crystal; space group; theory; result
Hf3Ti; P-6m2; r2SCAN; "vF (rms) 4.24 10⁵ m/s; plasma frequency for light polarized along a 4.04 eV; plasma frequency along the b axis 4.04 eV; plasma frequency ωp along c 3.38 eV"
SbTe4; P2_1/m; r2SCAN; "vF (rms) 10.69 10⁵ m/s; plasma frequency for light polarized along a 4.96 eV; plasma frequency along the b axis 5.93 eV; plasma frequency ωp along c 6.31 eV"
ZrCu6Ga6; Immm; r2SCAN; vF (rms) 7.82 10⁵ m/s
CoGe2; Fm-3m; r2SCAN; "vF (rms) 6.69 10⁵ m/s; plasma frequency for light polarized along a 5.73 eV; plasma frequency along the b axis 5.73 eV; plasma frequency ωp along c 5.73 eV"
Mg3Rh3In; R-3m; r2SCAN; vF (rms) 6.32 10⁵ m/s
Ge2AsS2; C2/m; r2SCAN; "vF (rms) 5.01 10⁵ m/s; plasma frequency for light polarized along a 3.67 eV; plasma frequency along the b axis 2.79 eV; plasma frequency ωp along c 1.54 eV; r2SCAN mean in-plane plasma frequency ωp,∥ 3.26 eV"
BaSi2; P6/mmm; r2SCAN; "vF (rms) 6.60 10⁵ m/s; plasma frequency for light polarized along a 6.17 eV; plasma frequency along the b axis 6.17 eV; plasma frequency ωp along c 2.96 eV"
LiHf3N4; Pm-3m; r2SCAN; "vF (rms) 10.31 10⁵ m/s; plasma frequency for light polarized along a 5.35 eV; plasma frequency along the b axis 5.35 eV; plasma frequency ωp along c 5.35 eV"
BaAcN4; C2/m; r2SCAN; "vF (rms) 3.92 10⁵ m/s; plasma frequency for light polarized along a 3.17 eV; plasma frequency along the b axis 2.03 eV; plasma frequency ωp along c 2.30 eV"
TaNbN2; P-6m2; r2SCAN; "vF (rms) 3.63 10⁵ m/s; plasma frequency for light polarized along a 1.17 eV; plasma frequency along the b axis 1.17 eV; plasma frequency ωp along c 0.89 eV"
Y4RuGe8; P-1; r2SCAN; "vF (rms) 2.92 10⁵ m/s; intermediate-to-minimum plasma frequency ratio 1.1"
Ca2TiNbO6; P2_1/c; r2SCAN+rVV10; "vF (rms) 4.21 10⁵ m/s; smallest principal plasma frequency 3.15 eV; resistivity–MFP product 20.6 10⁻¹⁶ Ω m²; (ρλ)_min (best transport axis) 19.5 10⁻¹⁶ Ω m²; ρ × λ (worst-case axis) 21.7 10⁻¹⁶ Ω m²; max. eigenvalue of the ωp tensor 3.33 eV"
GaAl2C; P3m1; r2SCAN; "vF (rms) 6.81 10⁵ m/s; plasma frequency for light polarized along a 6.01 eV; plasma frequency along the b axis 6.01 eV; plasma frequency ωp along c 1.25 eV"
CuAl4; I4/mmm; r2SCAN; "vF (rms) 12.20 10⁵ m/s; plasma frequency for light polarized along a 9.72 eV; plasma frequency along the b axis 9.72 eV; plasma frequency ωp along c 8.23 eV"
ScPb3; Pm-3m; r2SCAN; "vF (rms) 8.32 10⁵ m/s; plasma frequency for light polarized along a 6.58 eV; plasma frequency along the b axis 6.58 eV; plasma frequency ωp along c 6.58 eV"
Nb3AlC2; P6_3/mmc; r2SCAN; "vF (rms) 3.44 10⁵ m/s; plasma frequency for light polarized along a 2.62 eV; plasma frequency along the b axis 2.62 eV; plasma frequency ωp along c 1.87 eV"
Pt4Zn3Al; I4/mmm; r2SCAN; "vF (rms) 11.71 10⁵ m/s; plasma frequency for light polarized along a 5.87 eV; plasma frequency along the b axis 5.87 eV; plasma frequency ωp along c 8.30 eV"
HfGe; Cmcm; r2SCAN; "vF (rms) 5.76 10⁵ m/s; plasma frequency for light polarized along a 3.81 eV; plasma frequency along the b axis 3.39 eV; plasma frequency ωp along c 4.07 eV"
Sc3HfN4; I4/mmm; r2SCAN; "vF (rms) 8.72 10⁵ m/s; plasma frequency for light polarized along a 5.26 eV; plasma frequency along the b axis 5.26 eV; plasma frequency ωp along c 4.77 eV"
KTa2RuTe3; Pm; r2SCAN; "vF (rms) 2.32 10⁵ m/s; plasma frequency for light polarized along a 0.66 eV; plasma frequency along the b axis 2.65 eV; plasma frequency ωp along c 0.42 eV; maximum-to-median ratio of the three plasma frequency components, calculated with r2SCAN 4.0"
Ta5CuGe2; I4/mcm; r2SCAN; "vF (rms) 3.49 10⁵ m/s; plasma frequency for light polarized along a 3.36 eV; plasma frequency along the b axis 3.36 eV; plasma frequency ωp along c 3.00 eV"
Cu3SeS2; R-3m; r2SCAN; "vF (rms) 4.06 10⁵ m/s; plasma frequency for light polarized along a 4.52 eV; plasma frequency along the b axis 4.52 eV; plasma frequency ωp along c 2.60 eV"
In3SbTe2; Immm; r2SCAN; "vF (rms) 11.36 10⁵ m/s; plasma frequency for light polarized along a 5.50 eV; plasma frequency along the b axis 6.17 eV; plasma frequency ωp along c 5.26 eV"
Ir4GeSi3; Pm; r2SCAN; "vF (rms) 4.79 10⁵ m/s; plasma frequency for light polarized along a 2.26 eV; plasma frequency along the b axis 6.31 eV; plasma frequency ωp along c 3.30 eV"